hexagonal-diamond Ge (P63/mmc), +2% uniaxial strain along [11-20] by GFN1-xTB (tight binding) => minimum optical phonon frequency ω_min at the Γ point (imaginary modes negative) 49.22 1/cm